DFT results

* C$_3$H$_7$NO$_3$ in water, singlet, protonated at alcohol O and amine N; ligand, in any protonation state: L-serinate: ωB97M-V/SMD//B3LYP-D4 with 12 explicit outer waters mean net charge of the outer water shell from IAO population analysis -0.08 e
* chlorine-terminated Ge(001)-2×1 surface, reaction Si (second layer) + Ge (top layer) → Si (top layer) + Ge (second layer) (direct exchange between the top two layers; the two bonded atoms swap places directly, with no adatom or vacancy to help), 2.56 nm² supercell: rev-vdW-DF2//r2SCAN+rVV10 (remark: not checked against measurements) reaction energy, E(products) − E(reactants) -0.36 eV
* gas-phase DEA reaction BaF$_2$ + e⁻ → BaF⁻ + F: ωB97M-V//ωB97X-D3(BJ) (remark: not checked against measurements) E$_{th}$ (thermochemical, 0 K) 5.32 eV
* amorphous In-Ga-Zn-O (In:Ga:Zn = 2:1:3), O atom (bonded to 1 In, 1 Ga and 2 Zn; 3.19 Å from the defect) at an O vacancy holding one H (charge +1; as H on metal; the missing O was bonded to 1 In, 1 Ga and 2 Zn; nearest metals Ga at 1.8 Å, Zn at 2.0 Å, Zn at 2.4 Å, In at 2.6 Å and Zn at 3.5 Å): LAK on r2SCAN geometries (remark: such values missed their lab check; a learned potential made the glass) nuclear quadrupole coupling constant C_Q of ¹⁷O -2.99 MHz
* amorphous Al$_2$O$_3$ surface bearing 7.2 OH groups per nm², reaction O-H* + AlMe3 → O-AlMe2* + CH4 (AlMe3 = trimethylaluminium) at a full inhibitor layer of acetic acid (bound by AcOH + OH* → C2H3O2* + H2O; 5.4 per nm²), less one molecule per cell,, surface cell area 1.11 nm²: r2SCAN+rVV10 (remark: an unconfirmed saddle; one patch of a glass that a learned potential made; the reference layer relaxed to a lower form; the slab has a lower form) reacting H···C separation at the transition state 1.33 angstrom, reacting Al···O separation at the transition state 2.97 angstrom, reacting O···H separation at the transition state 1.32 angstrom, reacting Al···C separation at the transition state 2.10 angstrom
* single Mo adatom on Ru(0001) with 0.25 ML Zr substituted into the top layer: transition-state theory on PBEsol with r2SCAN+rVV10's prefactor (remark: not checked against measurements; the added element's arrangement is assumed) jump rate per path along the easiest diffusion direction at 25 °C 1.1e-23 s⁻¹, jump rate per path along the easiest diffusion direction at 100 °C 1.6e-16 s⁻¹, jump rate per path along the easiest diffusion direction at 250 °C 2.4e-08 s⁻¹, jump rate per path along the easiest diffusion direction at 400 °C 0.00079 s⁻¹
* wurtzite AlN alloyed with Sr and Zr at 12.5% and 12.5% of the cation sites, respectively, relaxed lattice parameters and positions (zero stress), one Al$_{36}$Sr$_6$Zr$_6$N$_{48}$ SQS, no configurational averaging: r2SCAN+rVV10 mean Born effective charge of N, ⊥ c -2.73 e, mean BEC of N along c -2.84 e
* decomposition C$_2$H$_2$* → CHC* + H* over Si-terminated PtSi(011), indexed with b < a < c: rev-vdW-DF2 (remark: this method missed its lab check) barrier height from the adsorbed reactant to the transition state 2.21 eV, E$_a$,app (from the gas-phase reactant) -0.07 eV